Simulation summary

formula, space group, case, measured, method, work function [eV]
Nb2AsP, Imm2, "(100) surface plane, 5.0-Å-thick slab", -, PW91, 4.3
body-centered cubic K, -, "(110) surface plane, 7.5-Å-thick slab", "work function 2.39 eV (single crystal, (110) face)", DFT (PBEsol), 2.4